Simulation summary

[HSE06-D3(BJ)//r2SCAN+rVV10] OH-terminated amorphous SiO2 (4.1 OH nm⁻²), reaction [C7H17NO2Si]H* + HfCl4 → [C7H17NO2Si]HfCl3* + HCl at a full inhibitor layer of (3-aminopropyl)triethoxysilane (bound by APTES + H* → SiC7H18NO2* + C2H6O; 1.4 per nm²), cell footprint 1.45 nm² (remark: not checked against measurements; from a constrained structure, not a true saddle; one patch of a glass that a learned potential made; the products lie above the transition state; the slab has a lower form): transition-state energy (relative to the separated reactants) = 0.26 eV